{"compound": "amorphous In-Ga oxide (In:Ga = 1:5)", "system": "O atom (neighbours Ga at 1.86 Å (which has 3 O), Ga at 1.90 Å (4 O), Ga at 1.92 Å (4 O); 2.14 Å from the defect) at an O vacancy (charge +1; the missing O was bonded to 1 In and 2 Ga; nearest metals Ga at 1.7 Å, In at 1.9 Å, Ga at 2.3 Å, Ga at 3.2 Å and Ga at 3.4 Å)", "method": "r²SCAN", "remark": "a learned potential made the glass; this form is never the stable one in HSE06", "s-like net spin within the atom's PAW radius [electrons]": 0.008, "p-projected spin density integrated over the atomic PAW sphere [electrons]": 0.058}
{"compound": "the gas-phase reaction Sb(SiMe3)3 + H2O → Sb(SiMe3)2(OH) + SiHMe3", "method": "transition-state theory on CCSD(T)//PBE0-D3(BJ)", "remark": "not checked against measurements; the barrier from the reactants' complex may be much higher", "log10 of the pseudo-first-order rate constant in s⁻¹ at 100 Pa of co-reactant and 200 °C": -23.1, "log10 of the pseudo-first-order rate constant in s⁻¹ at 100 Pa of co-reactant and 300 °C": -18.5, "log10 of the pseudo-first-order rate constant in s⁻¹ at 100 Pa of co-reactant and 400 °C": -15.3}